Simulation summary

Task: estimate the r2SCAN meta-GGA result for Al-site As in the core of the 90° Al-core Shockley partial in aluminum arsenide (space group F-43m, #216) (Burgers vector 1/6⟨112⟩, line along ⟨110⟩, glide plane (111), core structure: glide set, with the double-period reconstruction, one defect per 16.1 Å of line) (remark: not checked against measurements; includes the potential of a charged line, which depends on the cell).
Answer: core-site defect level (+2/+1) above bulk Ev 0.96 eV